Computed values

crystal	system	theory	remark	stretching force constant between B and C (the 3 nearest C) [eV/Å²]	stretching force constant between B and C (the 4th nearest C) [eV/Å²]
diamond (C)	substitutional B (BC), neutral, 1 unpaired electron	DFT (r2SCAN)	rough, as its electronic state depends on the k-points; the force constants are rough; sensitive to a small gap between the defect's levels	12.9	8.1